Computed values

Q: What does HSE give for monoclinic BaAu<sub>2</sub>As<sub>2</sub> (#11)?
A: The calculated band gap E<sub>g</sub> is 0.00 eV.

Task: estimate the HSE result for CsFePuS3 (P21/m).
Answer: calculated band gap E<sub>g</sub> 1.35 eV

Task: estimate the HSE result for orthorhombic TlPbI<sub>2</sub>Br (#63).
Answer: calculated band gap E<sub>g</sub> 3.01 eV

Task: estimate the r²SCAN result for Au4InBiSb2 (I4/mmm).
Answer: calculated band gap E<sub>g</sub> 0.00 eV

Task: estimate the r²SCAN result for monoclinic LaPt<sub>3</sub>Ge<sub>2</sub> (#12).
Answer: calculated band gap E<sub>g</sub> 0.00 eV

Task: estimate the HSE result for PtCuAu3 (C2/c).
Answer: calculated band gap E<sub>g</sub> 0.00 eV

Task: estimate the r²SCAN result for tetragonal Y<sub>2</sub>ZrZn (#123).
Answer: calculated band gap E<sub>g</sub> 0.00 eV

Task: estimate the r²SCAN result for trigonal Ca<sub>2</sub>Pd<sub>12</sub>Si<sub>7</sub> (#147).
Answer: calculated band gap E<sub>g</sub> 0.00 eV

Q: What does r2SCAN+rVV10 give for monoclinic Tl<sub>3</sub>TbEr<sub>2</sub>Se<sub>6</sub> (#12) (remark: 4f levels left out)?
A: The calculated band gap E<sub>g</sub> is 1.41 eV.

Q: What does HSE give for monoclinic SrAgFe<sub>2</sub>Cl<sub>8</sub> (#12)?
A: The calculated band gap E<sub>g</sub> is 1.38 eV.

Q: What does HSE give for monoclinic SrAcAlS<sub>4</sub> (#11)?
A: The calculated band gap E<sub>g</sub> is 2.87 eV.

Q: What does GW (G₀W₀@r2SCAN) give for hexagonal WO<sub>3</sub> (#185)?
A: The calculated band gap E<sub>g</sub> is 3.61 eV.
Experimentally, WO3 (monoclinic) has a band gap of 2.6 eV (approximate value).